r2SCAN run on wz-Al₀.₆₇Sc₀.₃₃N:Ca,Si with 8.33% Ca and 8.33% Si as percentages of all cation sites, stress-free, one quasi-random Al24Sc16Si4Ca4N48 cell, uniform polarization reversal through the layered hexagonal structure (remark: the same calculation in r2SCAN+rVV10 missed its lab check; real films switch at far lower fields) finished: intrinsic E_c from the steepest slope of the path (forward) = 16.3 MV/cm, intrinsic coercive field from max. dE/dP along the path, backward switching = 23.4 MV/cm
HISS run on elemental silicon (Si), complex formed by an interstitial Cr atom and substitutional C (Crᵢ–C_{Si}), net spin 5 μB at charge +1 and 4 μB at charge 0, in a metastable form at charge 0 (remark: the pair isn't bound at some charges; a lower electronic state isn't ruled out; such values missed their lab check) finished: emission FWHM at 0 K for hole capture in charge state 0 = 0.10 eV
DD-PBE0 on HSE06 geometries run on polar orthorhombic hafnium dioxide [No. 29], complex formed by Si on the Hf site and F on the O site (Si_{Hf}–F_{O}), charge 0, spin 1/2, on the O site with 3 Hf at a mean 2.10 Å, about C1 symmetry, nucleus: O with 3 Hf at 2.09 to 2.16 Å, 2.51 Å from the atom with the most spin (remark: this charge is never the stable one; the electron may be partly the host's own) finished: ¹⁷O A_iso = -35.8 MHz, ¹⁷O anisotropic HFCC A_aniso (A∥ = A_iso + 2A_aniso) = -5.07 MHz, ¹⁷O NQCC = 1.48 MHz, Voronoi spin population of the atom = 0.046 electrons
rev-vdW-DF2 run on unmodified ZrO₂(1̄11) in the monoclinic phase, ordered monolayer of the sulfonic acid C4H10O3S (R-SO3H → RSO3* + H*, R = butyl, H* on a surface anion), 2.25 molecules per nm², 1 per cell (remark: this kind of calculation missed its lab check; such changes were mostly too negative) finished: vacuum level shift ΔE_vac on coating, excluding band bending = -1.27 eV
harmonic transition-state theory on r2SCAN+rVV10//rev-vdW-DF2 run on reaction Ta((CH3)3CN)(N(CH3)2)2(NH2)* → Ta((CH3)3CN)(HN(CH3)2)(N(CH3)2)(NH)* on N-terminated ε-TaN(10-11) (remark: the same calculation in rev-vdW-DF2 missed its lab check on barriers; the barrier may be far too high, as the path may not begin at the reactant's lowest pose) finished: log10(k_1/s⁻¹), forward step, T = 200 °C = 0.9, log10(k_1/s⁻¹), forward step, T = 300 °C = 3.0, log10(k_1/s⁻¹), forward step, T = 400 °C = 4.5
r2SCAN with a full core hole run on amorphous In-Ga-Zn oxide (In:Ga:Zn = 1:3:6), O atom (neighbours Zn at 1.90 Å (which has 4 O), Zn at 1.97 Å (4 O), In at 2.11 Å (6 O)), defect-free, quenched sample 8, 1 eV broadening, energy scale calibrated to ZnO's measured peak (remark: such values missed their lab check; a learned potential made the glass) finished: O K-edge absorption onset at a cross section of 0.25 Mb = 531.53 eV, center of mass of the O K-edge XAS spectrum between 528 and 548 eV = 538.23 eV, position of the only O K-edge absorption peak = 533.5 eV
r2SCAN run on indium zinc oxide (amorphous, 1 In per 1 Zn), O atom (bonded to 1 In and 3 Zn; 2.59 Å from the defect) at an O vacancy with one H 2.2 Å away (charge -1; as H on metal; the missing O was bonded to 2 In and 1 Zn; the metals nearest to the vacant site are Zn at 1.7 Å, In at 1.7 Å, In at 1.9 Å, Zn at 3.1 Å and Zn at 3.5 Å) (remark: such values missed their lab check; a learned potential made the glass; it may ionize in a larger cell; metals trap two of the electrons, and in HSE06 such forms are almost never as stable as charge +1) finished: oxygen-17 quadrupolar coupling C_Q = 3.73 MHz, EFG asymmetry parameter η = 0.28
r2SCAN+rVV10 run on (benzene)(1,3-cyclohexadiene)ruthenium adsorbed on bare Ru(0001), coverage 0.99 per nm², intact (remark: partly dissociated, with a bond stretched by over 18%) finished: largest Δd(Ru-C) on adsorption = 2.596 angstrom, largest change in C–C bond distance upon adsorption = 0.068 angstrom, largest Δd(C-H) on adsorption = 0.017 angstrom